Calculated properties

compound	symmetry	system	functional	remark	result
tetragonal AlNaTe₂	I4̄2d, tetragonal	-	optPBE-vdW	-	θD from elastic constants 146.8 K
rhombohedral CdPb₂SnTe₄	R3m, rhombohedral	uniaxially strained by -1.5% along [0001], zero transverse strain	HSE06	doubtful: the cell may not be fully relaxed	average distance from each atom to its closest neighbor 3.140 Å; smallest first-neighbour distance of cadmium 3.049 Å; distance from Cd to its farthest first-shell neighbor 3.085 Å
monoclinic ordered La₂Si₀.₅Ge₀.₅Br₂	P2/m, monoclinic	-	EV93	doubtful	electron effective mass 0.48 mₑ
cubic AsCa₂O₆Sc	Fm3̄m, cubic	-	QSGW	-	computed Eg (direct) 7.678 eV
monoclinic Ag₃Ga₂Se₆Tl	C2/m, monoclinic	-	HSE06	doubtful: it includes the strain energy of another functional's geometry	formation enthalpy -0.28 eV atom⁻¹
orthorhombic zinc aluminate (ZnAl₂O₄)	Cmcm, orthorhombic	-	PBEsol	-	S-wave velocity of the polycrystalline material 3.891 km/s; θD from elastic constants 632.8 K
CoRuNi2	Pm	-	BEEF-vdW	doubtful: it includes the strain energy of another functional's geometry	energy relative to the ordered Pmm2 structure 5.218 meV atom⁻¹
orthorhombic LaPdPtScZn₄	Amm2, orthorhombic	-	vdW-DF-C09	-	near-Fermi-level density of states (DOS, window half-width ≈ 0.2 eV) 0.591 states/eV per atom